DFT results

Q: What does TASK on r2SCAN+rVV10 geometries give for 2H-WS2 (P63/mmc) with Sb on 2.08% of the S sites (7.7×10²⁰ cm⁻³) (bulk layered crystal, periodic array of neutral dopants, at the undoped r2SCAN+rVV10 lattice, no spin-orbit coupling) (remark: not checked against measurements)?
A: The K→H conduction valley energy at fraction 0.25 relative to the conduction band edge (undoped host) is 0.022 eV and the doping-induced change in the separation from the CB minimum of the conduction valley at 0.25 of the way from K to H is 0.062 eV.

Task: estimate the r2SCAN on r2SCAN+rVV10 geometries result for S-site-doped 2H-WS2 (P63/mmc) with an atomic ratio N/(S + N) of 1% (3.7×10²⁰ cm⁻³) (bulk layered material, ordered neutral dopants, lattice constants fixed at pristine r2SCAN+rVV10 values, SOC neglected) (remark: not checked against measurements).
Answer: K→H conduction valley energy at fraction 0.25 relative to the conduction band edge (undoped host) 0.169 eV and doping-induced change in the separation from the CB minimum of the conduction valley at 0.25 of the way from K to H -0.042 eV

Q: What does LAK on r2SCAN+rVV10 geometries give for Mo-site-doped 2H-MoSe2 (P63/mmc) with an atomic ratio Ru/(Mo + Ru) of 4.17% (6.7×10²⁰ cm⁻³) (bulk layered material, dopants in the neutral charge state, periodically repeated, pristine-host r2SCAN+rVV10 cell, C2v (mm2) point symmetry at the dopant site, without SOC) (remark: not checked against measurements; another form is close in energy, and other methods may prefer it)?
A: The K→H conduction valley energy at fraction 0.25 relative to the conduction band edge (undoped host) is 0.172 eV, the doping-induced change in the separation from the CB minimum of the conduction valley at 0.25 of the way from K to H is -0.016 eV, the depth of the valence valley at K below the valence band edge in the undoped host is 0.313 eV and the shift on doping of the K hole-valley depth below the valence band maximum is -0.028 eV.

Q: What does HSE06 on r2SCAN+rVV10 geometries give for 2H-MoSe2 (P63/mmc) with Cl on 2.08% of the Se sites (6.7×10²⁰ cm⁻³) (bulk layered crystal, periodic array of neutral dopants, at the undoped r2SCAN+rVV10 lattice, site symmetry 3m, no spin-orbit coupling) (remark: not checked against measurements; another form is close in energy, and other methods may prefer it)?
A: The K→H conduction valley energy at fraction 0.25 relative to the conduction band edge (undoped host) is 0.170 eV, the depth of the valence valley at K below the valence band edge in the undoped host is 0.272 eV and the shift on doping of the K hole-valley depth below the valence band maximum is -0.011 eV.